When a CuAgCo<sub>2</sub>(010) slab in Cm (thickness t = 7.7 Å) is calculated with vdW-DF-cx, the near-Fermi-level density of states (DOS, window half-width ≈ 0.2 eV) is 1.003 states/eV per atom, the spin polarization around the Fermi energy is -69.97 % and the highest spin moment of any atom is 1.773 μ_B. When NbTiSi<sub>4</sub> in Amm2 is calculated with DFT (PBEsol), the near-Fermi-level density of states (DOS, window half-width ≈ 0.2 eV) is 0.414 states/eV per atom. When an ordered In<sub>0.5</sub>Ga<sub>0.5</sub>P(11-20) slab in R-3m (thickness t = 3.7 Å) is calculated with DFT-LDA, the near-Fermi-level density of states (DOS, window half-width ≈ 0.2 eV) is 0.301 states/eV per atom. When the (11-20) surface of PtSeTe in P3m1 (5.9 Å film) is calculated with DFT-LDA, the near-Fermi-level density of states (DOS, window half-width ≈ 0.2 eV) is 0.345 states/eV per atom. We ran vdW-DF-cx on a NiCo<sub>2</sub>Fe(110) slab in P4/mmm (thickness t = 3.5 Å) and found that its near-Fermi-level density of states (DOS, window half-width ≈ 0.2 eV) is 1.367 states/eV per atom, its spin polarization around the Fermi energy is -70.37 % and its highest spin moment of any atom is 2.882 μ_B. When the (10-10) surface of ZrRu2 in P63/mmc (4.4 Å film) is calculated with r2SCAN meta-GGA, the near-Fermi-level density of states (DOS, window half-width ≈ 0.2 eV) is 1.288 states/eV per atom. We ran DFT (PBE) on the (10-10) surface of TaNbN2 in P-3m1 (7.6 Å film) and found that its near-Fermi-level density of states (DOS, window half-width ≈ 0.2 eV) is 0.487 states/eV per atom. When a WC-type niobium(III) nitride(11-20) slab (thickness t = 8.9 Å) is calculated with WC, the near-Fermi-level density of states (DOS, window half-width ≈ 0.2 eV) is 0.554 states/eV per atom. We ran r2SCAN meta-GGA on a GaAu(100) slab in Pnma (thickness t = 6.2 Å) and found that its near-Fermi-level density of states (DOS, window half-width ≈ 0.2 eV) is 0.343 states/eV per atom. When CuSnO2 in P4mm is calculated with PBEsol+D3(BJ), the near-Fermi-level density of states (DOS, window half-width ≈ 0.2 eV) is 0.450 states/eV per atom and the avg. Fermi velocity v<sub>F</sub> is 3.210 10⁵ m/s. When a (001)-oriented slab of FeCo (approximately 8 Å thick, {110} in cubic notation, with ruthenium replacing the outermost iron) is calculated with DFT (PBEsol), the near-Fermi-level density of states (DOS, window half-width ≈ 0.2 eV) is 1.078 states/eV per atom, the spin polarization around the Fermi energy is -32.47 % and the highest spin moment of any atom is 2.704 μ_B. When a MnP-type nickel monosilicide(001) slab in Pnma (thickness t = 5.6 Å) is calculated with vdW-DF-C09, the near-Fermi-level density of states (DOS, window half-width ≈ 0.2 eV) is 0.608 states/eV per atom. We ran PBEsol+D3(BJ) on a PbAu<sub>2</sub>Ca<sub>2</sub>(100) slab in P4/mbm (thickness t = 4.0 Å) (remark: doubtful) and found that its near-Fermi-level density of states (DOS, window half-width ≈ 0.2 eV) is 0.592 states/eV per atom. We ran RPBE on a (111) film of MgAg3 (about 9 Å thick, with Cd for the outermost Ag) (remark: doubtful) and found that its near-Fermi-level density of states (DOS, window half-width ≈ 0.2 eV) is 0.377 states/eV per atom. We ran DFT (PBEsol) on a PtCoFe(100) slab in Imm2 (thickness t = 3.9 Å) and found that its near-Fermi-level density of states (DOS, window half-width ≈ 0.2 eV) is 1.254 states/eV per atom, its spin polarization around the Fermi energy is -67.36 % and its highest spin moment of any atom is 2.987 μ_B. We ran r2SCAN meta-GGA on the (001) surface of ThB12 in Fm-3m (3.8 Å film) (remark: doubtful) and found that its near-Fermi-level density of states (DOS, window half-width ≈ 0.2 eV) is 0.135 states/eV per atom. When a TiHf<sub>2</sub>C<sub>3</sub>(001) slab in Immm (thickness t = 9.6 Å) is calculated with r2SCAN meta-GGA, the near-Fermi-level density of states (DOS, window half-width ≈ 0.2 eV) is 0.205 states/eV per atom. We ran DFT (PBEsol) on a CoRh(11-20) slab in R-3m (thickness t = 3.9 Å) and found that its near-Fermi-level density of states (DOS, window half-width ≈ 0.2 eV) is 1.811 states/eV per atom, its spin polarization around the Fermi energy is -26.11 % and its highest spin moment of any atom is 1.976 μ_B. When a Ga<sub>3</sub>Pd<sub>7</sub>(010) slab in C2/m (thickness t = 6.2 Å) is calculated with r2SCAN meta-GGA, the near-Fermi-level density of states (DOS, window half-width ≈ 0.2 eV) is 0.353 states/eV per atom. We ran DFT-LDA on an InZr<sub>2</sub>C MAX phase(11-20) slab (thickness t = 5.0 Å) and found that its near-Fermi-level density of states (DOS, window half-width ≈ 0.2 eV) is 0.769 states/eV per atom. When a CuAu-type InMg(110) slab (thickness t = 4.6 Å) is calculated with DFT (PBEsol) (remark: doubtful: the k-mesh, or the interpolation on it, may be too coarse), the near-Fermi-level density of states (DOS, window half-width ≈ 0.2 eV) is 0.487 states/eV per atom. When a nanosheet of SnMgO<sub>2</sub>I<sub>2</sub> in Pmm2 (1-layer slab) is calculated with PBE+D3(BJ), the near-Fermi-level density of states (DOS, window half-width ≈ 0.2 eV) is 0.372 states/eV per atom. We ran DFT-LDA on a (001)-oriented slab of tungsten silicide (t ≈ 8 Å, outermost Si atoms replaced with Ge) and found that its near-Fermi-level density of states (DOS, window half-width ≈ 0.2 eV) is 0.574 states/eV per atom. We ran r2SCAN meta-GGA on W2MoTaN4 in P3m1 and found that its near-Fermi-level density of states (DOS, window half-width ≈ 0.2 eV) is 0.309 states/eV per atom. When the (11-20) surface of PtNi2CuAl6 in P3m1 (4.1 Å film) is calculated with DFT (PBEsol) (remark: doubtful), the near-Fermi-level density of states (DOS, window half-width ≈ 0.2 eV) is 0.592 states/eV per atom. When a Pd<sub>4</sub>Se(001) slab in P-42<sub>1</sub>c (thickness t = 8.5 Å) is calculated with DFT-LDA, the near-Fermi-level density of states (DOS, window half-width ≈ 0.2 eV) is 0.727 states/eV per atom. When a EuGe2-type calcium disilicide(11-20) slab in P-3m1 (thickness t = 11.6 Å) is calculated with DFT (PBEsol), the near-Fermi-level density of states (DOS, window half-width ≈ 0.2 eV) is 0.257 states/eV per atom. When a Hf<sub>3</sub>Ge<sub>2</sub>(100) slab in P4/mbm (thickness t = 3.5 Å) is calculated with rVV10, the near-Fermi-level density of states (DOS, window half-width ≈ 0.2 eV) is 1.466 states/eV per atom. We ran DFT (PBE) on a Ti<sub>2</sub>Hf(100) slab in C2/m (thickness t = 10.6 Å) and found that its near-Fermi-level density of states (DOS, window half-width ≈ 0.2 eV) is 1.387 states/eV per atom. When a Sn<sub>8</sub>AuPd(010) slab in C222 (thickness t = 17.3 Å) is calculated with revPBE (remark: doubtful), the near-Fermi-level density of states (DOS, window half-width ≈ 0.2 eV) is 0.454 states/eV per atom. When an α-scandium(0001) slab (thickness t = 5.2 Å) is calculated with DFT-LDA, the near-Fermi-level density of states (DOS, window half-width ≈ 0.2 eV) is 2.955 states/eV per atom. We ran DFT-LDA on MoTi in Cmmm and found that its near-Fermi-level density of states (DOS, window half-width ≈ 0.2 eV) is 1.057 states/eV per atom and its avg. Fermi velocity v<sub>F</sub> is 4.914 10⁵ m/s.